Computed values

formula	symmetry	theory	mean interatomic distance between tellurium and its 6 nearest neighbouring atoms [Å]	mean interatomic distance between selenium and its 6 nearest neighbouring atoms [Å]
monoclinic Sn2Ge2TeSe3	Cm, No. 8	GGA-PBE	3.077	3.037